Compound	Functional	Remark	Result
vertical Bi2Te2Se/HfNBr heterostructure of monolayers	r2SCAN+rVV10 with HSE06 band edges	this method failed a lab check: barrier for holes	valence band discontinuity ΔE_v (positive if higher in HfNBr) -1.38 eV
sulvanite-type Cu3VSe4(110) covered by cubic GaSb(110)	r2SCAN+rVV10	-	work of separation per unit area 0.674 J m⁻²; smallest cross-interface atomic separation 2.33 Å; interface dipole barrier 0.299 eV